PBEsol gives a neutral Li monovacancy (5-fold site) in hexagonal Li8TiO6 (#185) (30-atom simulation cell) (remark: doubtful: the moment doesn't fit the electron count, so bands are partly filled on this k-mesh) a net spin moment of the cell of 0.805 μB and a largest spin moment on one atom of 0.295 μB. r2SCAN gives a neutral As monovacancy in c-BAs (32-atom simulation cell) a net spin moment of the cell of 1 μB and a largest spin moment on one atom of 0.116 μB. PBE+D3(BJ) predicts that a neutral P monovacancy in zinc-blende AlP (#216) (54-atom simulation cell) (remark: doubtful) has a net spin moment of the cell of 0.934 μB. HSE06 gives Pb substituting for Hf (next to 3 C and 3 N) in CrHf2CN2 (P3m1) (25% Pb) a net spin moment of the cell of 4.945 μB and a largest spin moment on one atom of 2.346 μB. PBEsol gives a neutral As monovacancy (site 2 of 5) in trigonal Ga2Al4PAs5 (#156) (36-atom simulation cell) (remark: doubtful) a net spin moment of the cell of 0.252 μB and a largest spin moment on one atom of 0.027 μB. PBEsol gives Sb on the Ti site in pyrophanite (MnTiO3) (#148) (1-in-8 replacement) a net spin moment of the cell of 1 μB and a largest spin moment on one atom of 3.820 μB. PBEsol predicts that C on the N site (site 2 of 2) in beta-Si3N4 (1-in-24 replacement) has a net spin moment of the cell of 1 μB and a largest spin moment on one atom of 0.714 μB. PBEsol predicts that a neutral Cd-on-Sn antisite defect (site 2 of 2) in rhombohedral MgCdSn2O6 (#146) (40-atom simulation cell) has a net spin moment of the cell of 2 μB and a largest spin moment on one atom of 0.220 μB.